Simulation summary

Calculations on zinc blende manganese selenide (F-43m, #216) with r²SCAN yield a misfit strain for the best symmetry-preserving match to Fe(001) of 1.9 %, a minimum matching area on Fe(001) within 2% lattice mismatch of 16 Å², an epitaxial strain on Fe(001) (best simple symmetry-preserving lattice match) of 1.9 % and an in-plane strain for the best simple epitaxial match to the iron (001) substrate of 1.9 %.
Calculations on Co₂KSe₂ (I4/mmm, #139) with r²SCAN yield a misfit strain for the best symmetry-preserving match to Fe(001) of 6.6 %, a minimum matching area on Fe(001) within 2% lattice mismatch of 74 Å² and an in-plane strain for the best simple epitaxial match to the iron (001) substrate of 6.6 %.